DFT results

crystal & system & functional & remark & result \\
\hline
Al/Cu-terminated η2-CuAl(001) slab (axes b < c < a) with adsorbed atomic Cl & slab area 1.23 × 10⁻¹⁴ cm² per cell & rev-vdW-DF2 & not checked against measurements; the surface itself rearranges & adlayer formation energy per adsorbate at 8.1/nm², with gas-phase Cl$_{2}$ as the reference state -2.25 eV; adlayer formation energy per adsorbate at 9.7/nm², with gas-phase Cl$_{2}$ as the reference state -2.12 eV \\
Cl/Ni$_{2}$Al$_{3}$(10$\bar{1}$1) adlayer system with atomic Cl on the Al termination & slab area 1.21 × 10⁻¹⁴ cm² per cell & RPBE//rev-vdW-DF2 & not checked against measurements; the surface itself rearranges & adlayer formation energy per adsorbate at 11.6/nm², with gas-phase Cl$_{2}$ as the reference state -1.65 eV \\